crystal; space group; system; theory; average DOS within approximately ±0.2 eV of the Fermi level [states/eV per atom]
(010)-oriented Au4La3Sn2 surface; C2/m; film 9.4 angstroms in thickness; hybrid DFT (HSE06); 0.337
(11-20)-oriented NRhTi2 surface; R-3m; film 4.4 angstroms in thickness; DFT (r2SCAN); 0.958